First-principles data

[r2SCAN on r2SCAN+rVV10 geometries] dehydrated amorphous SiO2 surface exposing strained silicon atoms and bearing 1.4 free OH groups per square nanometer, intact adsorbed HfCp2Cl2, surface coverage 0.69 nm⁻² (remark: one small patch, and a learned potential made the glass; the surface is metastable, as it has a lower form): E_vac(with adsorbate) − E_vac(without adsorbate) = -1.53 eV
[r2SCAN on r2SCAN+rVV10 geometries] β-Si3N4(0001) with 6.0 F and 6.0 NH per nm², intact adsorbed HfCl4, coverage 0.67 per nm²: E_vac(with adsorbate) − E_vac(without adsorbate) = 0.44 eV
[r2SCAN on r2SCAN+rVV10 geometries] aminated monoclinic HfO2(001) with 3.8 × 10¹⁴ cm⁻² bridging NH2 and 3.8 × 10¹⁴ cm⁻² bridging OH, intact adsorbed iPrOH, surface coverage 0.95 nm⁻² (remark: the surface is metastable, as it has a lower form): E_vac(with adsorbate) − E_vac(without adsorbate) = -0.59 eV